Computed values

* Al2NP [P-3m1]: rVV10 density ρ 2.328 g/cc, ⟨d_NN⟩ 2.123 Å, lattice parameter a 3.176 Å, lattice parameter c 16.16 Å, average Al-site bond length (first coordination sphere) 1.979 Å
* BaSrPt2O6 [P-6m2]: DFT-PBEsol (remark: doubtful) hole effective mass (harmonic mean over directions) 1.798 m_e
* SnGe3SSe3 [Pm], +1.5% uniaxial strain along [001]: HSE06@PBE calculated bandgap 1.01 eV
* SnSe2, freestanding sheet, in the SnS2 lattice: HSEsol E_vac − E_CBM 4.90 eV
* InGaCdO4 [R3m]: DFT-r2SCAN calculated minimum direct band gap 1.229 eV
* Sn4Si4C5Ge3 [P3m1], biaxially strained by -1.2% in the (0001) plane: rev-vdW-DF2 lattice parameter a 3.406 Å, lattice parameter c 27.02 Å, density ρ 5.293 g/cc, ⟨d_NN⟩ 2.096 Å, shortest Sn nearest-neighbour distance 2.136 Å, first-shell Sn bond distance (max.) 2.435 Å
* Ga2AlP3 [I-4m2], (001) in-plane biaxial strain of +1.5%, no out-of-plane cell relaxation: MACE-MPA-0 (machine-learned potential) wavenumber of the lowest-lying optical phonon at the Brillouin zone centre (negative if imaginary) 92.62 1/cm
* AlB7N8 [Imm2]: DFT (LDA) mean atomic volume 9.4 Å³ per atom
* Mn3SO6 [R-3]: CHGNet 0.3.0 (machine-learned potential) (remark: not the ground state) Voigt–Reuss–Hill shear modulus 43.40 GPa, Young's modulus (Voigt–Reuss–Hill average) 121.7 GPa, C11 279.5 GPa, C12 189.5 GPa, C13 173.1 GPa, C33 247.9 GPa
* InAlO3 [R-3c]: HSEsol calculated minimum direct band gap 3.654 eV
* Co6PtNi [P-6m2], +1.6% uniaxial strain along [0001]: EAM (force field) elastic strain energy 2.432 meV atom⁻¹, uniaxial stress (+ tensile, − compressive) 4.269 GPa
* CoAuPb4 [I422]: DFT-PBE electronic DOS in a window of about ±0.2 eV centered on the Fermi energy 0.811 states/eV per atom, spin polarisation near the Fermi level -43.57 %, largest on-site spin moment 1.429 Bohr magnetons